Computed values

crystal	space group	functional	volume [Å³ per atom]
Lu3Mn2O7	I4/mmm	PBE+U	12.1